Simulation summary

vdW-DF-cx predicts that a (110) film of WRh8 (about 11 Å thick ({100} on the underlying cubic axes)) has a N(E) within ~0.2 eV of E_F of 1.201 states/eV per atom.
HSE06 predicts that SrCuZn3(100) surface in Cmcm (12.0 Å thick) has a N(E) within ~0.2 eV of E_F of 0.522 states/eV per atom.
LDA predicts that the point defect Cl(S) (site 1 of 4) in Cd5ZnS4Se2 in P1 (1 in every 8 substituted) has a computed largest E_g near the Fermi energy of 0.602 eV and a computed E_LUMO − E_HOMO of 0.000 eV.
PBEsol gives CrCdO6I(11-20) surface in P312 (10.2 Å thick) (remark: not the ground state) an electron affinity (EA) of 5.12 eV.
PBEsol gives ordered CdS0.5Te0.5(010) surface in Pmc21 (22.5 Å thick) a computed E_g^dir of 0.639 eV.
r2SCAN predicts that Mn3Rh2Pt in P-3m1 has a mean atomic volume of 14.2 Å^3/atom.
PBEsol predicts that the neutral point defect Se(i) in Ag3VSe4 in P-43m (pure-element reservoirs, 32-atom supercell) has a formation energy of 1.21 eV.
PBEsol predicts that the point defect Si(Sn) (11-fold site) in Sc2Rh3Sn2 in R3m (1 in every 8 substituted) has a substitution energy E_sub of 0.18 eV.